Computed values

* YRh$_{2}$Bi$_{2}$ in #59, (010) surface plane, t$_{film}$ = 7.1 Å: HSE06 work function φ 3.9 eV
* TaRuCoZn in #216, (110) surface plane, t$_{film}$ = 16.9 Å: r²SCAN+rVV10 work function φ 4.7 eV
* RhCu$_{2}$In in #119, (100) surface plane, t$_{film}$ = 7.8 Å: r²SCAN+SOC work function φ 4.4 eV
* V$_{3}$Ru$_{3}$Ga$_{2}$ in #160, (11$\bar{2}$0) surface plane, t$_{film}$ = 6.3 Å: HSE06 work function φ 4.6 eV
* Ca$_{2}$AgCu$_{2}$ in #15, (010) surface plane, t$_{film}$ = 11.1 Å: LDA work function φ 3.3 eV
* HfVS$_{2}$Se$_{2}$ in #8, free-standing 2D crystal, 2L: r²SCAN+D3(BJ)-ATM (remark: doubtful) work function φ 6.0 eV
* TaV5C4, (100) film, about 12 Å thick (on the ordered crystal's own axes), with Nb for the outermost V: MS0 work function φ 4.0 eV
* MoIr$_{2}$Co in #139, (100) surface plane, t$_{film}$ = 3.8 Å: r2SCAN work function φ 5.1 eV
* Y$_{6}$SbTe$_{3}$S$_{2}$ in #12, (010) surface plane, t$_{film}$ = 18.5 Å: PBEsol work function φ 2.9 eV
* Ag$_{2}$CuIn$_{4}$ in #12, (110) surface plane, t$_{film}$ = 8.1 Å: PBEsol work function φ 4.1 eV
* Mn2SSe2 in R-3m, sheet, 2 layers: r²SCAN+rVV10 work function φ 5.7 eV
* TaSn2 in P6222, (0001) surface, 4.9 Å film: HSE06 work function φ 4.2 eV